amorphous SiO2 with 4.1 OH per nm², reaction [C2H3O2]* + Ru(acac)3 → acac* + [C2H3O2]Ru(acac)2 (Ru(acac)3 = tris(acetylacetonato)ruthenium) at a full inhibitor layer of acetic acid (bound by AcOH + OH* → C2H3O2* + H2O; 3.4 per nm²), 1.45 nm² cell, gas at 10 Pa
functional: transition-state theory on optB88-vdW//r2SCAN+rVV10
remark: not checked against measurements; crowded by its periodic images; from a constrained structure, not a true saddle; one patch of a glass that a learned potential made; the slab has a lower form; with estimated vibrations
log10 of the rate constant of the reaction from the adsorbed state in s⁻¹ (250 °C): -13.2